DFT results

crystal; space group; case; theory; result; observed
Cl1 Rh1 Te1; Pmmn, no. 59; -; r²SCAN+D4; "ρ 6.29 g/cm^3; formation energy ΔE_cp relative to the most competing phases 57 meV per atom; DOS(E_F) 0.20 per eV per atom"; -
rhombohedral CdTiO3; -; -; r²SCANh; net spin moment 0.00 μ_B/atom; -
Cr2 Mn1 Se4; Fd-3m, no. 227; -; DFT-r2SCAN; "ρ 5.21 g/cm^3; cohesive energy 3.80 eV atom⁻¹"; -
Bi1 I1 Te1; P3m1, no. 156; -; r²SCAN+D3; "ρ 6.64 g/cm^3; formation energy ΔE_cp relative to the most competing phases -32 meV per atom"; density = 6.91 g/cm³ (experimental density)
Ba3 Sb2; Cmcm, no. 63; -; DFT-r2SCAN; heat of formation -1.24 eV atom⁻¹; Ba3 Sb2 (phase not stated): formation enthalpy = -733 kJ/mol
YAgAl; Imm2; -; DFT-r2SCAN; net spin moment 0.00 μ_B/atom; -
B1 Fe1 Ni1; Fmmm, no. 69; -; DFT-r2SCAN; "shear modulus 117 GPa; Young's modulus E 302 GPa"; -
S3 Ta1 Zr1; P-31m, no. 162; -; DFT-PBE; "ρ 6.01 g/cm^3; formation energy ΔE_cp relative to the most competing phases 82 meV per atom; cohesive energy 5.97 eV atom⁻¹; DOS(E_F) 0.60 per eV per atom"; -
Li1 Lu1 Te2; P-3m1, no. 164; -; r²SCAN+rVV10; heat of formation -1.47 eV atom⁻¹; -
B3 Co2 Re3 W1; Amm2, no. 38; -; DFT-r2SCAN; heat of formation -0.10 eV atom⁻¹; -
Ge1 Rh1 Th1; P-62m, no. 189; -; DFT-r2SCAN; heat of formation -0.99 eV atom⁻¹; -
Cs1 Pb1 Pd1; P4/nmm, no. 129; -; DFT-r2SCAN; "ρ 6.83 g/cm^3; formation energy ΔE_cp relative to the most competing phases 24 meV per atom; cohesive energy 2.85 eV atom⁻¹; DOS(E_F) 0.24 per eV per atom"; -
Ni1 O4 Te1; P21/c, no. 14; transition: Néel; r²SCAN+U fit to orders; "Néel temperature in the mean-field approximation from a fit to the energies of magnetic configurations 65 K; Weiss temperature θ from a fit to spin-configuration energies -61 K; magnon bandwidth W from a fit to the energies of magnetic configurations 18 meV; magnon velocity from energy mapping 7.9 km s⁻¹"; -
F6 Mn1 Pd1; Fm-3m, no. 225; -; r²SCAN+U; "ρ 3.77 g/cm^3; formation energy ΔE_cp relative to the most competing phases 36 meV per atom"; -
Ta4VAs3P2; P63/mmc; -; DFT-r2SCAN; "shear modulus 116 GPa; Young's modulus E 285 GPa"; -
Cs2Pt; P63/mmc; -; PBE0; net spin moment 0.00 μ_B/atom; -
V4MoC5; P-6m2; -; DFT-PBE; heat of formation -0.38 eV atom⁻¹; -
Br1 N3 S4; P21/m, no. 11; -; r²SCAN+D4; heat of formation 0.39 eV atom⁻¹; -
Mg1 Ni1; Pm-3m, no. 221; -; DFT-r2SCAN; "ρ 5.02 g/cm^3; formation energy ΔE_cp relative to the most competing phases 56 meV per atom; cohesive energy 3.27 eV atom⁻¹; DOS(E_F) 0.31 per eV per atom"; -
Fe3 Mn1 Ta2; P63/mmc, no. 194; -; DFT-r2SCAN; heat of formation -0.08 eV atom⁻¹; -
Hf1 Pd1 S2; Pnma, no. 62; -; DFT-HSE06; computed energy gap 1.44 eV; -
O4 Sr1 Ti2; Cmcm, no. 63; -; r²SCAN+U; "ρ 4.97 g/cm^3; formation energy ΔE_cp relative to the most competing phases 6 meV per atom"; -
Sn1 Ta4 Te1; Pmma, no. 51; -; DFT-PBE; net spin moment 0.00 μ_B/atom; -
Cl4O7; P1; -; r²SCAN+D4; net spin moment 0.00 μ_B/atom; -